First-principles data

With DFT-PBEsol, we obtain for a neutral indium vacancy defect (site 1 of 3) in BiIn3O6 (R3) (supercell of 30 atoms) a theoretical widest gap near the Fermi level of 0.619 eV and a theoretical gap between filled and empty levels of 0.000 eV. With DFT-PBE, we obtain for ordered In0.2Al0.8(1 1 0) (I4/mmm) (film 4.2 angstroms in thickness) a theoretical band gap of 0.0 eV. Calculations on arsenic on the germanium site (site 5 of 15) in ordered Sn0.0625Ge0.9375 (P3m1) (1 out of 45) with DFT-PBE (remark: doubtful: it includes the strain energy of another functional's geometry) yield a substitution energy of 0.3 eV. Calculations on InGa2Sb3 (I-4m2) with PET-MAD-S 1.6 (machine-learned potential) yield a volume of 31 Å³/atom.